Simulation summary

1. P1 Pt5 W1 in P4/mmm: r²SCAN mass density 18.39 g/cm3, ΔE vs. competing phases 160 meV/atom, E_coh 5.89 eV per atom, density of states at the Fermi level 0.73 per eV per atom
2. B2 Pa3 Ru9 in P-3m1: r²SCAN mass density 12.89 g/cm3, ΔE vs. competing phases -10 meV/atom, E_coh 6.91 eV per atom, density of states at the Fermi level 0.52 per eV per atom